Simulation summary

compound	system	functional	remark	surface formation energy (mean of both faces, relative to the crystal and free HF at 0 K) [J m⁻²]	relative energy ΔE taking the bulk m-phase (P21/c) and isolated HF at 0 K as zero [meV per cation]	adsorption energy per HF relative to the bare film (negative if favorable) [eV]
free-standing (100) slab of monoclinic (P21/c) ZrO₂ with 6 cation layers	HF coverage of 2 per 28 Å² on each side	PBEsol on r2SCAN+rVV10 geometries	not checked against measurements	-0.74	-212.4	-2.017